Simulation summary

## rhombohedral TlLaIn2Cl6 in R3
r2SCAN+rVV10 results
mean Bader charge (Tl): 0.74 e
mean Bader charge (La): 2.10 e
mean Bader charge (In): 0.80 e
mean Bader charge (Cl): -0.74 e

## rhombohedral Sc4Pd2ZnIn in R-3m
DFT-r2SCAN results
mean Bader charge (Sc): 1.53 e
mean Bader charge (Pd): -1.86 e
mean Bader charge (Zn): -1.25 e
mean Bader charge (In): -1.14 e

## tetragonal CsMg4SbAs2 in P4/mmm
r2SCAN+rVV10 results
mean Bader charge (Cs): 0.78 e
mean Bader charge (Mg): 1.57 e
mean Bader charge (Sb): -2.52 e
mean Bader charge (As): -2.27 e

## monoclinic CsKSnO3 in C2/c
DFT-r2SCAN results
mean Bader charge (Cs): 0.84 e
mean Bader charge (K): 0.84 e
mean Bader charge (Sn): 2.37 e
mean Bader charge (O): -1.35 e